First-principles data

WMoSe4 [P-6m2], Cr substituting for Mo, under -1.2% of biaxial strain in the (0001) plane, 1 in 4; PBE+D3(BJ) (remark: doubtful); ΔE$_{sub}$: 0.69 eV
monoclinic Mo$_{2}$W$_{5}$ [C2/m]; DFT (PBEsol); enthalpy of formation: 0.00 eV/atom
moncheite (platinum ditelluride), neutral H in an interstitial position, 27-atom host supercell; DFT (PBE); N(E) within ~0.4 eV of E$_{F}$: 0.383 states/eV per atom
tetragonal TiHfSr$_{2}$O$_{6}$ [I4/m]; DFT (PBE) (remark: without LO-TO splitting); maximum zone-center phonon frequency (no LO-TO splitting): 794 cm^-1
monoclinic GaIn$_{3}$N$_{3}$As [Cm]; PET-OMAD-S (machine-learned potential); polycrystalline longitudinal elastic wave velocity v$_{l}$: 4.807 km s⁻¹; transverse wave speed c$_{T}$ in a polycrystalline solid: 2.436 km s⁻¹; Debye temperature from elastic constants: 315.6 K
WMo3Se3S3Te2 [Pm]; PBE+D3(BJ); enthalpy of formation: -0.65 eV/atom
BaCaLiMgZn2 [Pm]; SCAN; N(E) within ~0.4 eV of E$_{F}$: 0.621 states/eV per atom
TaMoSe4 [Cm], neutral Se vacancy (site 2 of 4), 36-atom cell, from the pure elements; SevenNet-l3i5 (machine-learned potential) (remark: doubtful: it includes the strain energy of another functional's geometry); energy of formation: 2.25 eV
hexagonal Bi$_{2}$ZnCdK$_{2}$ [P-6m2]; HSE06 hybrid DFT; calculated E$_{g}$: 0.00 eV
In4NP2As [R3m], (11-20) surface, 4.1 Å film; DFT-LDA; calculated E$_{g}$: 1.57 eV
PbHgS2 [R3m], (11-20) surface, 8.2 Å film; HSE06@PBE; VBM depth below vacuum: 5.74 eV
rhombohedral In$_{2}$PAs(11-20) surface [R3m], film 4.3 angstroms in thickness; PBEsol+D3(BJ) (remark: doubtful: it includes the strain energy of another functional's geometry); surface formation energy: 0.69 J/m²
rhombohedral Al$_{5}$PAs$_{4}$(11-20) surface [R3m], film 6.0 angstroms in thickness; MS2; conduction band minimum below the vacuum level: 5.04 eV
monoclinic AlScN$_{2}$ [Cm]; r2SCAN meta-GGA; lattice parameter along the a axis: 10.04 Å; b: 3.022 Å; cell length c: 8.683 Å
tetragonal Al$_{6}$NbTi [P4/mmm], Zn dopant on an Al site (next to 8 Al and 4 Nb), sublattice concentration 1/24; DFT (PBEsol); ΔE$_{sub}$: 0.46 eV
trigonal Ga$_{3}$InSe$_{2}$S$_{2}$ [P3m1], As dopant on a S site (next to 3 Ga), sublattice concentration 1/8; PBE+D3(BJ) (remark: doubtful: the moment doesn't fit the electron count, so bands are partly filled on this k-mesh); cell spin magnetic moment: 0.556 Bohr magnetons; largest single-site spin moment (m$_{max}$): 0.069 Bohr magnetons
monoclinic CdV$_{2}$O$_{6}$ (cadmium metavanadate) [C2/m], (010) surface plane, film 5.4 angstroms in thickness; HSE06 hybrid DFT; calculated min. direct gap: 4.232 eV
orthorhombic LiZnSb (lithium zinc antimonide) [Cmc2$_{1}$], neutral Sb vacancy defect, 24-atom host supercell; DFT-LDA; calculated electronic gap between occupied and empty levels: 0.000 eV
trigonal ZnSiN$_{2}$ (zinc silicon nitride) [P3m1], neutral Si vacancy defect, 36-atom host supercell; DFT (PBE); maximum atomic displacement in the host lattice: 1.393 Å
rock-salt indium arsenide; rSCAN; N(E) within ~0.2 eV of E$_{F}$: 0.522 states/eV per atom; mean Fermi velocity ⟨v$_{F}$⟩: 8.124 10⁵ m/s
monoclinic ZrHfLaNaO$_{6}$ [Cm]; DFT (PBEsol); enthalpy of formation: -3.26 eV/atom
tetragonal HfTi$_{2}$CN$_{2}$(110) surface [I4/mmm], film 8.9 angstroms in thickness; DFT (PBEsol); N(E) within ~0.2 eV of E$_{F}$: 0.305 states/eV per atom
tetragonal CuNiCo$_{2}$(100) surface [I4/mmm], film 5.1 angstroms in thickness; DFT (PBE); net spin moment: 1.07 μB per atom
monoclinic SnGeSe$_{4}$ [P2/m]; DFT-LDA (remark: doubtful: it includes the strain energy of another functional's geometry); enthalpy of formation: -0.23 eV/atom